Task: estimate the HSE06 ΔSCF on r2SCAN+rVV10 geometries result for a surface O atom (bonded to 2 H and Zn; donating an H bond to Cl, donating 2 H bonds to O; 0.6 Å above the adsorbate-free surface's top heavy atom) beside reacted Cl2 (split into Cl (on Zn) and Cl (on O and Zn)) on hydroxylated (0001) slab of wurtzite ZnO (bridging OH: 5.6 nm⁻²) (adsorbate coverage of 0.92 per nm²) (remark: its lab check passed, but had no case like this; the slab has an unscreened polarization field; the slab's own field lowers the top's lines by roughly 0.2 eV against the substrate's; other products may be lower).
Answer: core-level O 1s binding energy (from the vacuum level of the adsorbate-free surface, calibrated to one measured line) 535.75 eV and core-level O 1s binding-energy shift (relative to the substrate's own line) 2.63 eV

Task: estimate the PBEsol result for Mn_5 cluster on TiN(111) with F at 100% of the next-layer N sites (adsorbed without reacting with the surface) (remark: the same calculation in r2SCAN+rVV10 missed its lab check; a larger cell may hold a lower, longer shape; rests on an intact structure that is metastable against reacting with the surface; an idealized termination).
Answer: energy of the heaped or upright form less the flat-lying form -1.32 eV

Task: estimate the r2SCAN with HSE06 band edges result for H on Se's site in Zn4SeS3 in P-43m (an ordered alloy) (remark: this method missed its lab check on levels).
Answer: zero phonon line (hole capture at charge -1) 1.87 eV, relaxation energy (hole capture at charge -1) 0.67 eV, mean phonon energy (hole capture at charge -1) 35 meV, lower bound on the Huang Rhys factor (hole capture at charge -1) 19.0, classical barrier to nonradiative capture (hole capture at charge -1) 0.54 eV and emission width at 300 K (hole capture at charge -1) 0.47 eV

Task: estimate the PBEsol on r2SCAN geometries result for one impact of a neutral 25 eV Ar atom on rearranged form of amorphous SiO2 with F (incident along the normal, aimed at a point 0.1 Å from the highest Si atom, on a line that passes 0.89 Å from F 0.8 Å above the top and 0.10 Å from Si 0.4 Å below the top, slab at 0 K, at the moment of the greatest force on the projectile) (remark: not checked against measurements; one trajectory, not a mean; a learned potential made the glass).
Answer: potential energy (relative to the slab at rest and the projectile far away) 6.65 eV